DFT results

Within scalar-relativistic CCSD(T), a neutral Cl atom interacting with a neutral As atom in vacuum (lowest electronic state found, classical scattering by the repulsive part of the potential, by centre-of-mass energy) (remark: not checked against measurements) is found to have a momentum-transport cross section for collisions at 100 eV of 3.69 Å², a momentum-transport cross section for collisions at 300 eV of 2.13 Å² and a momentum-transport cross section for collisions at 1000 eV of 1.06 Å². Within scalar-relativistic PBE0, a neutral Zn atom interacting with a neutral Pt atom in vacuum (lowest electronic state found, classical scattering by the repulsive part of the potential, by centre-of-mass energy) (remark: not checked against measurements) is found to have a momentum-transport cross section for collisions at 100 eV of 4.53 Å², a momentum-transport cross section for collisions at 300 eV of 2.92 Å², a momentum-transport cross section for collisions at 1000 eV of 1.66 Å² and a momentum-transport cross section for collisions at 3000 eV of 0.937 Å². Within scalar-relativistic MP2, an isolated pair of neutral Ar and Y atoms (lowest electronic state found, classical scattering by the repulsive part of the potential, by centre-of-mass energy) (remark: not checked against measurements) is found to have a momentum-transport cross section for collisions at 100 eV of 4.40 Å², a momentum-transport cross section for collisions at 300 eV of 2.54 Å², a momentum-transport cross section for collisions at 1000 eV of 1.23 Å² and a momentum-transport cross section for collisions at 3000 eV of 0.585 Å². a neutral Si atom interacting with a neutral Ni atom in vacuum (lowest electronic state found, classical scattering by the repulsive part of the potential, by centre-of-mass energy) was studied in scalar-relativistic r²SCAN (remark: not checked against measurements), where its momentum-transport cross section for collisions at 100 eV equals 2.79 Å², its momentum-transport cross section for collisions at 300 eV equals 1.73 Å², its momentum-transport cross section for collisions at 1000 eV equals 0.862 Å² and its momentum-transport cross section for collisions at 3000 eV equals 0.400 Å². Within scalar-relativistic LDA, a neutral Zn atom interacting with a neutral Xe atom in vacuum (lowest electronic state found, classical scattering by the repulsive part of the potential, by centre-of-mass energy) (remark: not checked against measurements) is found to have a momentum-transport cross section for collisions at 100 eV of 4.60 Å², a momentum-transport cross section for collisions at 300 eV of 2.89 Å², a momentum-transport cross section for collisions at 1000 eV of 1.62 Å² and a momentum-transport cross section for collisions at 3000 eV of 0.853 Å². Within scalar-relativistic Hartree-Fock, a neutral Pd atom interacting with a neutral Cd atom in vacuum (lowest electronic state found, classical scattering by the repulsive part of the potential, by centre-of-mass energy) (remark: not checked against measurements) is found to have a momentum-transport cross section for collisions at 100 eV of 5.34 Å², a momentum-transport cross section for collisions at 300 eV of 3.38 Å², a momentum-transport cross section for collisions at 1000 eV of 1.89 Å² and a momentum-transport cross section for collisions at 3000 eV of 1.04 Å². Within scalar-relativistic LDA, an isolated pair of neutral Mn and Co atoms (lowest electronic state found, classical scattering by the repulsive part of the potential, by centre-of-mass energy) (remark: not checked against measurements) is found to have a momentum-transport cross section for collisions at 100 eV of 2.90 Å², a momentum-transport cross section for collisions at 300 eV of 1.85 Å², a momentum-transport cross section for collisions at 1000 eV of 1.02 Å² and a momentum-transport cross section for collisions at 3000 eV of 0.539 Å². a neutral Li atom interacting with a neutral Pd atom in vacuum (lowest electronic state found, classical scattering by the repulsive part of the potential, by centre-of-mass energy) was studied in scalar-relativistic ωB97M-V (remark: not checked against measurements), where its momentum-transport cross section for collisions at 100 eV equals 1.92 Å², its momentum-transport cross section for collisions at 300 eV equals 1.02 Å², its momentum-transport cross section for collisions at 1000 eV equals 0.449 Å² and its momentum-transport cross section for collisions at 3000 eV equals 0.179 Å². an isolated pair of neutral C and Si atoms (lowest electronic state found, classical scattering by the repulsive part of the potential, by centre-of-mass energy) was studied in scalar-relativistic MP2 (remark: not checked against measurements; less sure, as one determinant describes the pair poorly), where its momentum-transport cross section for collisions at 100 eV equals 1.80 Å², its momentum-transport cross section for collisions at 300 eV equals 0.896 Å², its momentum-transport cross section for collisions at 1000 eV equals 0.374 Å² and its momentum-transport cross section for collisions at 3000 eV equals 0.135 Å². a neutral H atom interacting with a neutral Xe atom in vacuum (lowest electronic state found, classical scattering by the repulsive part of the potential, by centre-of-mass energy) was studied in scalar-relativistic MP2 (remark: not checked against measurements), where its momentum-transport cross section for collisions at 100 eV equals 1.33 Å², its momentum-transport cross section for collisions at 300 eV equals 0.596 Å², its momentum-transport cross section for collisions at 1000 eV equals 0.216 Å² and its momentum-transport cross section for collisions at 3000 eV equals 0.0698 Å². Within scalar-relativistic CCSD(T), a system of two uncharged La atoms in free space (lowest electronic state found, classical scattering by the repulsive part of the potential, by centre-of-mass energy) (remark: not checked against measurements; less sure, as one determinant describes the pair poorly) is found to have a momentum-transport cross section for collisions at 100 eV of 6.62 Å² and a momentum-transport cross section for collisions at 300 eV of 4.09 Å². Within scalar-relativistic ωB97M-V, a neutral O atom interacting with a neutral Ag atom in vacuum (lowest electronic state found, classical scattering by the repulsive part of the potential, by centre-of-mass energy) (remark: not checked against measurements) is found to have a momentum-transport cross section for collisions at 100 eV of 2.76 Å², a momentum-transport cross section for collisions at 300 eV of 1.64 Å², a momentum-transport cross section for collisions at 1000 eV of 0.841 Å² and a momentum-transport cross section for collisions at 3000 eV of 0.385 Å². a neutral Al atom interacting with a neutral K atom in vacuum (lowest electronic state found, classical scattering by the repulsive part of the potential, by centre-of-mass energy) was studied in scalar-relativistic LDA (remark: not checked against measurements), where its momentum-transport cross section for collisions at 100 eV equals 3.31 Å², its momentum-transport cross section for collisions at 300 eV equals 1.70 Å², its momentum-transport cross section for collisions at 1000 eV equals 0.744 Å² and its momentum-transport cross section for collisions at 3000 eV equals 0.314 Å². an isolated pair of neutral Y and La atoms (lowest electronic state found, classical scattering by the repulsive part of the potential, by centre-of-mass energy) was studied in scalar-relativistic CCSD(T) (remark: not checked against measurements; a point of its curve is missing), where its momentum-transport cross section for collisions at 3000 eV equals 1.02 Å². Within scalar-relativistic CCSD(T), an isolated pair of neutral Be and Rh atoms (lowest electronic state found, classical scattering by the repulsive part of the potential, by centre-of-mass energy) (remark: not checked against measurements) is found to have a momentum-transport cross section for collisions at 100 eV of 2.14 Å², a momentum-transport cross section for collisions at 300 eV of 1.19 Å², a momentum-transport cross section for collisions at 1000 eV of 0.537 Å² and a momentum-transport cross section for collisions at 3000 eV of 0.226 Å². Within scalar-relativistic r²SCAN, a neutral Xe atom interacting with a neutral La atom in vacuum (lowest electronic state found, classical scattering by the repulsive part of the potential, by centre-of-mass energy) (remark: not checked against measurements) is found to have a momentum-transport cross section for collisions at 100 eV of 6.87 Å², a momentum-transport cross section for collisions at 300 eV of 4.11 Å², a momentum-transport cross section for collisions at 1000 eV of 2.19 Å² and a momentum-transport cross section for collisions at 3000 eV of 1.15 Å².